Computed values

Q: What does transition-state theory on RPBE//r2SCAN+rVV10 give for the reaction AsH3(g) → AsH2* + H* (dissociative adsorption) at the two atoms of one dimer (bare Ge and bare Ge) on clean Si(001)-2×1, with its top two layers of Ge (2.36 nm² cell) (remark: r2SCAN+rVV10 missed its lab check on barriers)?
A: The base-10 logarithm of the per-site rate (s⁻¹, per free site) of barrier crossing from the gas at 1 Torr and 400 °C is -2.5, the base-10 logarithm of the per-site rate (s⁻¹, per free site) of barrier crossing from the gas at 1 Torr and 600 °C is -1.3, the base-10 logarithm of the per-site rate (s⁻¹, per free site) of barrier crossing from the gas at 1 Torr and 800 °C is -0.5 and the base-10 logarithm of the per-site rate (s⁻¹, per free site) of barrier crossing from the gas at 1 Torr and 1000 °C is 0.0.

Task: estimate the transition-state theory on r2SCAN+rVV10 result for the ligand transfer F* + AlCl2(CH3) → Cl* + AlFCl(CH3), which hands Cl to a top Si atom (originally bonded to 3 O and 1 F) on F-covered α-cristobalite SiO2(101), 4.9 F per nm² (periodic surface cell, 1.63 nm² in area) (remark: this method missed its lab check on barriers; a higher saddle may lie on the way; the products lie above the transition state).
Answer: log10 of the rate per empty site in s⁻¹ for gas-phase reactant at 1 Torr crossing the barrier at 150 °C -3.1, log10 of the rate per empty site in s⁻¹ for gas-phase reactant at 1 Torr crossing the barrier at 250 °C -2.5, log10 of the rate per empty site in s⁻¹ for gas-phase reactant at 1 Torr crossing the barrier at 350 °C -2.1, log10 of the first-order rate constant in s⁻¹ for reaction of the adsorbed reactant at 150 °C 1.7, log10 of the first-order rate constant in s⁻¹ for reaction of the adsorbed reactant at 250 °C 3.6 and log10 of the first-order rate constant in s⁻¹ for reaction of the adsorbed reactant at 350 °C 4.9

Q: What does transition-state theory on ωB97M-V//r2SCAN+rVV10 give for the reaction Ge2H6(g) + Cl* → GeH3* + GeH3Cl(g) (exchange with a surface group; the two bonds swap partners) at a surface Si atom on Si(001)-(2×1)-Cl surface (slab model with a 2.36 nm² lateral cell) (remark: not checked against measurements)?
A: The base-10 logarithm of the per-site rate (s⁻¹, per free site) of barrier crossing from the gas at 1 Torr and 400 °C is -15.0, the base-10 logarithm of the per-site rate (s⁻¹, per free site) of barrier crossing from the gas at 1 Torr and 600 °C is -11.2, the base-10 logarithm of the per-site rate (s⁻¹, per free site) of barrier crossing from the gas at 1 Torr and 800 °C is -8.7, the base-10 logarithm of the per-site rate (s⁻¹, per free site) of barrier crossing from the gas at 1 Torr and 1000 °C is -7.0, the log₁₀ of the first-order rate constant for reaction from the adsorbed state, in s⁻¹, at 400 °C is -6.4 and the log₁₀ of the first-order rate constant for reaction from the adsorbed state, in s⁻¹, at 600 °C is -2.3.

Task: estimate the transition-state theory on rev-vdW-DF2//r2SCAN+rVV10 result for the etch step CHF3(g) → CF2 (near the surface, with no covalent bond to it) + F (on 1 Ga) + H (on 1 N) (CHF3 breaking its C-F bond) on clean GaN(10-10) (simulation box with 0.99 nm² in-plane area) (remark: not checked against measurements).
Answer: log10 reaction rate (s⁻¹ per free site, from gas, 1 Torr, 25 °C) 0.8, log10 reaction rate (s⁻¹ per free site, from gas, 1 Torr, 250 °C) 1.5, log10 reaction rate (s⁻¹ per free site, from gas, 1 Torr, 600 °C) 2.1, base-10 logarithm of the first-order rate constant in s⁻¹ for reaction of the adsorbed reactant at 25 °C 5.2, base-10 logarithm of the first-order rate constant in s⁻¹ for reaction of the adsorbed reactant at 250 °C 8.5 and base-10 logarithm of the first-order rate constant in s⁻¹ for reaction of the adsorbed reactant at 600 °C 10.3

Task: estimate the transition-state theory on ωB97M-V//r2SCAN+rVV10 result for the reaction O-SiH2I* + H2O → O-SiH2(OH)* + HI (co-reactant's ligand exchange; following O-H* + SiH2I2 → O-SiH2I* + HI; the grafted Si is bonded to one O of the surface) on amorphous InGaZnO4 with 6.9 OH per nm² (1.16 nm² cell) (remark: r2SCAN+rVV10 missed its lab check on barriers; a higher saddle may lie on the way; a lower path may exist; one patch of a glass that a learned potential made; the products lie above the transition state).
Answer: base-10 logarithm of the per-site rate (s⁻¹, per free site) of barrier crossing from the gas at 1 Torr and 200 °C 0.1, base-10 logarithm of the per-site rate (s⁻¹, per free site) of barrier crossing from the gas at 1 Torr and 300 °C 0.2, base-10 logarithm of the per-site rate (s⁻¹, per free site) of barrier crossing from the gas at 1 Torr and 400 °C 0.3, base-10 logarithm of the rate constant (s⁻¹) at 100 °C, with an intermediate as the initial state 1.4, base-10 logarithm of the rate constant (s⁻¹) at 200 °C, with an intermediate as the initial state 3.9 and base-10 logarithm of the rate constant (s⁻¹) at 300 °C, with an intermediate as the initial state 5.6

Q: What does transition-state theory on RPBE//r2SCAN+rVV10 give for the reaction GeH4(g) + Cl* → H* + GeH3Cl(g) (exchange with a surface group; the two bonds swap partners) at a surface Ge atom on chlorine-covered germanium (110) surface (slab model with a 1.36 nm² lateral cell) (remark: not checked against measurements; includes the strain of a crowded layer)?
A: The base-10 logarithm of the per-site rate (s⁻¹, per free site) of barrier crossing from the gas at 1 Torr and 300 °C is -18.8, the base-10 logarithm of the per-site rate (s⁻¹, per free site) of barrier crossing from the gas at 1 Torr and 400 °C is -15.6 and the base-10 logarithm of the per-site rate (s⁻¹, per free site) of barrier crossing from the gas at 1 Torr and 500 °C is -13.1.

Q: What does transition-state theory on RPBE//r2SCAN+rVV10 give for the reaction SiH3(g) + H* → SiH4(g) (abstraction by a radical) at a surface C atom at a step's edge on stepped H-terminated 4H-SiC(0001) surface with bilayer-high steps (slab model with a 2.62 nm² lateral cell) (remark: r2SCAN+rVV10 missed its lab check on barriers; a barrierless path may exist)?
A: The base-10 logarithm of the per-site rate (s⁻¹, per free site) of barrier crossing from the gas at 1 Torr and 1100 °C is 1.0, the base-10 logarithm of the per-site rate (s⁻¹, per free site) of barrier crossing from the gas at 1 Torr and 1350 °C is 1.6 and the base-10 logarithm of the per-site rate (s⁻¹, per free site) of barrier crossing from the gas at 1 Torr and 1600 °C is 2.0.

Task: estimate the transition-state theory on rev-vdW-DF2//r2SCAN+rVV10 result for the reaction PH3(g) + H* → PH2* + H2(g) (exchange with a surface group; the two bonds swap partners) at a surface Si atom on strained Si0.75Ge0.25(001)-(2×1):H, lattice-matched in plane to Si (strain −1.0%) (slab model with a 2.36 nm² lateral cell) (remark: not checked against measurements; one random arrangement of the alloy).
Answer: base-10 logarithm of the per-site rate (s⁻¹, per free site) of barrier crossing from the gas at 1 Torr and 400 °C -10.6, base-10 logarithm of the per-site rate (s⁻¹, per free site) of barrier crossing from the gas at 1 Torr and 600 °C -7.5, base-10 logarithm of the per-site rate (s⁻¹, per free site) of barrier crossing from the gas at 1 Torr and 800 °C -5.4 and base-10 logarithm of the per-site rate (s⁻¹, per free site) of barrier crossing from the gas at 1 Torr and 1000 °C -4.0

Q: What does transition-state theory on RPBE//r2SCAN+rVV10 give for the reaction Ga(CH3)3(g) + H* → Ga(CH3)2* + CH4(g) (exchange with a surface group; the molecule's C atom bonds to the surface group's H atom, and the rest of the molecule stays on the surface) at a surface N adatom on AlN(0001)-2×2, N adatom structure, H-covered (slab model with a 1.00 nm² lateral cell) (remark: not checked against measurements; a higher saddle may lie on the way)?
A: The base-10 logarithm of the per-site rate (s⁻¹, per free site) of barrier crossing from the gas at 1 Torr and 1100 °C is -4.7, the base-10 logarithm of the per-site rate (s⁻¹, per free site) of barrier crossing from the gas at 1 Torr and 1350 °C is -3.8 and the base-10 logarithm of the per-site rate (s⁻¹, per free site) of barrier crossing from the gas at 1 Torr and 1600 °C is -3.1.

Q: What does transition-state theory on rev-vdW-DF2//r2SCAN+rVV10 give for the etch step CH3Cl(g) → CH3 (on 1 O) + Cl (on 2 Hf) (CH3Cl breaking its C-Cl bond) on clean monoclinic HfO2(001) surface (periodic surface cell, 1.06 nm² in area) (remark: not checked against measurements; the surface is metastable, as it has a lower form)?
A: The log10 of the rate per empty site in s⁻¹ for gas-phase reactant at 1 Torr crossing the barrier at 250 °C is -6.7, the log10 of the rate per empty site in s⁻¹ for gas-phase reactant at 1 Torr crossing the barrier at 600 °C is -3.0, the log10 of the first-order rate constant in s⁻¹ for reaction of the adsorbed reactant at 25 °C is -14.2, the log10 of the first-order rate constant in s⁻¹ for reaction of the adsorbed reactant at 250 °C is -2.6 and the log10 of the first-order rate constant in s⁻¹ for reaction of the adsorbed reactant at 600 °C is 3.5.

Task: estimate the transition-state theory on HSE06-D3(BJ)//r2SCAN+rVV10 result for the reaction SiHCl3(g) → SiHCl2* + Cl* (dissociative adsorption) at the two atoms of one dimer (bare Si and bare Si) on pseudomorphic Si0.25Ge0.75(001)-2×1 on the Si lattice (−3.0% strain), with co-adsorbed H on sites surrounding the reaction site (slab model with a 2.36 nm² lateral cell) (remark: r2SCAN+rVV10 missed its lab check on barriers; a barrierless path may exist; one random arrangement of the alloy).
Answer: base-10 logarithm of the per-site rate (s⁻¹, per free site) of barrier crossing from the gas at 1 Torr and 300 °C 3.8, base-10 logarithm of the per-site rate (s⁻¹, per free site) of barrier crossing from the gas at 1 Torr and 400 °C 3.4, base-10 logarithm of the per-site rate (s⁻¹, per free site) of barrier crossing from the gas at 1 Torr and 500 °C 3.1, log₁₀ of the first-order rate constant for reaction from the adsorbed state, in s⁻¹, at 300 °C 9.9, log₁₀ of the first-order rate constant for reaction from the adsorbed state, in s⁻¹, at 400 °C 10.2 and log₁₀ of the first-order rate constant for reaction from the adsorbed state, in s⁻¹, at 500 °C 10.4

Q: What does transition-state theory on rev-vdW-DF2//r2SCAN+rVV10 give for the reaction SiH3CH3(g) → SiH2CH3* + H* (dissociative adsorption) at the two atoms of one dimer (bare Si and bare Si) on clean Si(001)-(2×1) with a single subsurface P dopant atom just under the site (slab model with a 2.36 nm² lateral cell) (remark: r2SCAN+rVV10 missed its lab check on barriers)?
A: The base-10 logarithm of the per-site rate (s⁻¹, per free site) of barrier crossing from the gas at 1 Torr and 400 °C is 2.0, the base-10 logarithm of the per-site rate (s⁻¹, per free site) of barrier crossing from the gas at 1 Torr and 600 °C is 2.0, the base-10 logarithm of the per-site rate (s⁻¹, per free site) of barrier crossing from the gas at 1 Torr and 800 °C is 2.0, the base-10 logarithm of the per-site rate (s⁻¹, per free site) of barrier crossing from the gas at 1 Torr and 1000 °C is 2.0, the log₁₀ of the first-order rate constant for reaction from the adsorbed state, in s⁻¹, at 400 °C is 9.7 and the log₁₀ of the first-order rate constant for reaction from the adsorbed state, in s⁻¹, at 600 °C is 10.2.